Calculated properties

2H-aluminum nitride, Be(Al)-H(i) associate, charge -1, spin 1/2, about Cs symmetry, nucleus: Al with 4 N at 1.90 to 1.92 Å and 1 H at 2.05 Å, 2.05 Å from the atom with the most spin
functional: r2SCAN on HSE06 geometries
remark: this charge is never the stable one; the isotropic part lacks core polarization
isotropic hyperfine parameter a for ²⁷Al: -11.9 MHz
²⁷Al anisotropic hyperfine constant b (A∥ = a + 2b): 1.46 MHz